Computed values

Hf2GeSiO8 (P-1) was studied in r2SCAN, where its density equals 8.08 g/cm³, its energy above competing phases equals 43 meV/atom and its cohesive energy equals 6.76 eV/atom.